First-principles data

HISS predicts that Ga7As6N (I-4m2, #119) has a calculated smallest direct gap of 1.255 eV.

MACE-MPA-0 (machine-learned potential) predicts that Ta8Si3C (P422) (remark: without LO-TO splitting) has a top optical phonon of 408 cm-1.

r2SCAN meta-GGA predicts that Ca2Cu4SeS3 (Cm, #8) has a lowest optical phonon at the zone centre (negative if imaginary) of 61.96 cm⁻¹.

DFT-LDA gives PtAlSn (F-43m, #216) a volume of 19.1 Å³/atom.

r2SCAN meta-GGA predicts that Ca2Sn3O8 (C2/m, #12) has a volume of 13.9 Å³/atom.

r2SCAN meta-GGA predicts that In2PdNi (P4/mmm, #123) has a density of states within about 0.2 eV of the Fermi level of 0.380 states/eV per atom and a mean Fermi velocity of 8.339 10⁵ m/s.

GGA-PBEsol gives Cd3ZnSe4 (P-43m, #215) (under 10 GPa pressure) a volume of 23.3 Å³/atom.

WC gives MgY2Ag (P4mm, #99) a density of states within about 0.2 eV of the Fermi level of 1.272 states/eV per atom and a mean Fermi velocity of 2.417 10⁵ m/s.

r2SCAN meta-GGA predicts that Ti2LiSn (Cmmm, #65) has a density of states within about 0.4 eV of the Fermi level of 1.001 states/eV per atom and a highest zone-centre vibration of the computed cell of 413.3 cm⁻¹.

HSE06 hybrid DFT predicts that Cd2HfO4 (C2/m) (+0.75% biaxial strain in the (001) plane) has a calculated smallest direct gap of 3.213 eV, an energy relative to the unstrained cell of 0.466 meV/atom and a mean in-plane stress, positive in tension of 0.679 GPa.

GGA-PBEsol gives BaSrLa4Zn2O10 (I422, #97) an energy of formation of -2.86 eV/atom.

PET-OMAD-S (machine-learned potential) predicts that Ca2SbI (R-3m, #166) has an elastic constant C44 of 14.24 GPa, a Poisson's ratio (Hill average) of 0.255, a longitudinal speed of sound in a polycrystal of 3.406 km/s, a transverse speed of sound in a polycrystal of 1.954 km/s and an elastic Debye temperature of 200.8 K.

PET-OMat-S (machine-learned potential) predicts that BaHSCl (P63mc) has a volume of 28.0 Å³/atom.

GGA-PBEsol gives Ba3OTe2 (P-3m1, #164) (remark: doubtful: the cell is unstable against strain in DFT) an elastic constant C11 of 37.97 GPa, an elastic constant C12 of 48.87 GPa, an elastic constant C13 of 28.35 GPa, an elastic constant C33 of 61.87 GPa and an elastic constant C44 of 27.39 GPa.

G0W0+BSE gives KNaTl2I4 (P2/m, #10) (ε_[100] = +3%, uniaxial) a refractive index at 589 nm with excitons of 2.195.

MS-PBEl predicts that Ti2TaSi2 (P4/mbm, #127) has an energy of formation of -0.71 eV/atom.

r2SCAN meta-GGA predicts that AuCu6Zn (P4/mmm, #123) has a density of 10.69 g/cm³, a mean distance to the nearest neighbour of 2.560 Å, a lattice constant a of 5.212 Å, a lattice constant c of 3.681 Å and a mean distance from the Au site to its 12 nearest neighbours of 2.633 Å.

HSE06 hybrid DFT gives Pd2Au7 (P-31m, #162) a calculated band gap of 0.00 eV.

GGA-PBEsol gives CdMg2S2Se (Imm2, #44) (remark: without LO-TO splitting) a top optical phonon of 337 cm-1.

HSE06 hybrid DFT predicts that Ca6InGaO2 (Fm-3m, #225) has a lowest optical phonon at the zone centre (negative if imaginary) of 52.66 cm⁻¹.

GGA-PBEsol predicts that VNi2Zn (P4/mmm) has a phonon-limited resistivity at 300 K of 12.1 μΩ cm.

AM05 gives MnFePt2Ni4 (C222, #21) (remark: doubtful: it includes the strain energy of another functional's geometry) an energy of formation of -0.13 eV/atom.

r2SCAN meta-GGA gives Ca3WO6 (C2/m) (-1.5% uniaxial strain along [100]) a lattice constant a of 9.570 Å, a lattice constant b of 5.718 Å, a lattice constant c of 5.653 Å, a density of 5.123 g/cm³, a mean distance to the nearest neighbour of 2.036 Å and a shortest distance from O to its first shell of neighbours of 1.919 Å.

PET-OMAD-S (machine-learned potential) gives AlSiP (P3m1, #156) a volume of 20.4 Å³/atom.